DFT results

Q: What does r²SCAN+rVV10//rev-vdW-DF2 give for the reaction Mo(CH2CHCH2)Cp(CO)2* → Mo(CH2CHCH2)(CO)2* + (Cp)* on Mo(110) precovered with 2.9 CH2CHCH2 per nm² (1.75 nm² cell) (remark: the same calculation in rev-vdW-DF2 missed its lab check on clean surfaces' barriers; the layer rearranges into a higher form than its reference, and a lower one may exist; the search may have missed a lower arrangement of the layer; a lower path may have been missed; only an estimate, as no saddle converged; DFT didn't follow the whole path)?
A: The apparent activation energy relative to the gas-phase reactant is 0.26 eV.

Task: estimate the rev-vdW-DF2 result for the reaction Ru(PhEt)(chd)* → Ru(chd)* + PhEt* on Ru(0001) precovered with 1.3 PhEt per nm² (1.59 nm² cell, PhEt: ethylbenzene, chd: 1,3-cyclohexadiene) (remark: this method missed its lab check on clean surfaces' barriers; any barrier to entering the layer is left out; the saddle is mainly another motion than the bond's breaking).
Answer: apparent activation energy relative to the gas-phase reactant -0.20 eV

Q: What does RPBE//rev-vdW-DF2 give for the reaction Cu(acac)2* → Cu(CH3C(O)CHC(CH2)O)(acac)* + H* on Al-terminated θ-CuAl2(001) precovered with 15.9 Al per nm² (1.83 nm² cell, acac: acetylacetonate)?
A: The apparent activation energy relative to the gas-phase reactant is -1.05 eV.

Task: estimate the r²SCAN+rVV10//rev-vdW-DF2 result for the reaction HCOOH* → HCO* + OH* on Ir(111) precovered with 11.6 F per nm² (1.03 nm² cell) (remark: the same calculation in rev-vdW-DF2 missed its lab check on clean surfaces' barriers; any barrier to entering the layer is left out).
Answer: apparent activation energy relative to the gas-phase reactant -1.38 eV

Q: What does optB88-vdW//rev-vdW-DF2 give for the reaction Rh(acac)(cod)* → Rh(CH3C(O)CHC(CH2)O)(cod)* + H* on Rh(111) precovered with 10.2 Si per nm² (1.57 nm² cell, acac: acetylacetonate, cod: 1,5-cyclooctadiene) (remark: the same calculation in rev-vdW-DF2 missed its lab check on clean surfaces' barriers; the barrier may be far too high, as the path may not begin at the reactant's lowest pose; only an estimate, as no saddle converged)?
A: The apparent activation energy relative to the gas-phase reactant is -2.34 eV.

Q: What does RPBE//rev-vdW-DF2 give for the reaction SiF3CH3* → SiF2CH3* + F* on Si-terminated tetragonal MoSi2(112) precovered with 14.5 F per nm² (1.24 nm² cell) (remark: the layer has a lower arrangement that the search missed; the surface itself rearranges; counts from the reactant's rearranged layer; the top may be too high, as its layer is in a higher form than the reactant's; may include a further rebuilding of the surface)?
A: The apparent activation energy relative to the gas-phase reactant is 3.20 eV and the change in transition-state energy from the clean surface, with both energies relative to the gas is 1.78 eV.

Q: What does r²SCAN+rVV10//rev-vdW-DF2 give for the reaction iPr-dad* → 2 CH3CH(CH3)NCH* on Ni/Si-terminated NiSi(111) (iPr-dad: 1,4-diisopropyl-1,4-diazabutadiene) (remark: the same calculation in rev-vdW-DF2 missed its lab check; the barrier may be too low, as DFT didn't follow the whole path)?
A: The apparent activation energy relative to the gas-phase reactant is -3.21 eV.

Task: estimate the optB88-vdW//rev-vdW-DF2 result for SiH4* → SiH3* + H* on Si-terminated C54-TiSi2(111) with 7.3 Cl/nm² preadsorbed (1.36 nm² cell) (remark: the same calculation in rev-vdW-DF2 missed its lab check on clean surfaces' barriers; the layer has a lower arrangement that the search missed; the surface itself rearranges; counts from the reactant's rearranged layer; the top may be too high, as its layer is in a higher form than the reactant's; may include a further rebuilding of the surface; any barrier to entering the layer is left out).
Answer: apparent activation energy relative to the gas-phase reactant 0.36 eV